1. (0001) TiVInC surface (P-3m1), In termination above V and, on the other side, Ti termination above C: r²SCAN γ_avg 1.82 J/m², average isotropic surface stress (positive = tensile) 1.7 N/m
2. Be2Si2AsP3 (C2), O on As's site: r²SCAN with HSE06 band edges unpaired electron number in the q = +1 state 0.00, unpaired electron number in the q = 0 state 1, unpaired electron number in the q = -1 state 0.00
3. (100) half-Heusler TiIrSb surface (F-43m), Ir termination above TiSb and, on the other side, TiSb termination above Ir: r²SCAN γ_avg 2.19 J/m², average isotropic surface stress (positive = tensile) 1.7 N/m
4. ZnSn2O5 (Cmcm), V_Sn: r²SCAN with HSE06 band edges (remark: further charges may be stable) (1−/2−) defect level above the top of the valence band 1.94 eV, (1−/2−) defect level below the bottom of the conduction band 0.80 eV, (2−/3−) defect level above the top of the valence band 2.01 eV, (2−/3−) defect level below the bottom of the conduction band 0.73 eV, (3−/4−) defect level above the top of the valence band 2.70 eV, (3−/4−) defect level below the bottom of the conduction band 0.04 eV